Computed values

## CaY5Te6 (C2/m)
r2SCAN+rVV10 results
average volume per atom: 29.2 Å³ per atom

## Rh2FeSn (I4/mmm)
DFT (r2SCAN) results
spontaneous magnetization: 0.81 T
spin polarization P at the Fermi energy: -8 %
lab value: saturation moment per atom 0.925 μB (tetragonally distorted Heusler, 4.2 K)

## RbYCo2Cl8 (C2/m)
r2SCAN+U+rVV10 shifted to the HSE06 gap results
lowest photon energy with direct absorption coefficient α_dir ≥ 1 μm⁻¹: 4.65 eV
calculated optical absorption onset relative to Eg: 0.27 eV
lowest photon energy with direct absorption coefficient α_dir ≥ 10 μm⁻¹: 4.78 eV
linear absorption coefficient (direct transitions, 589 nm): 0.00 per μm
maximum theoretical PV efficiency for a 0.5-micrometer-thick absorber (direct absorption only): 0.0 %

## Sr3MgIn2 (Cmmm)
DFT (r2SCAN) results
ρ × λ (worst axis): 17.1 ×10⁻¹⁶ Ω m²

## Cr4P3 (Cmcm)
DFT (r2SCAN) results
Cr–P nearest-neighbor distance: 2.30 Å

## MnNi2AgN (P4/mmm)
DFT (r2SCAN) results
average volume per atom: 11.5 Å³ per atom

## Y3AsTe2 (P-3m1)
r2SCAN+rVV10 results
CIELAB lightness L*: 50
a* (CIELAB colour): -3
b* coordinate in CIELAB colour space: -10
C*ab: 11

## Ba2Zn3Al4Ge (P-4m2)
DFT (r2SCAN) results
ε″ (interband, 3 eV): 16
ε″ (interband, 5 eV): 5.5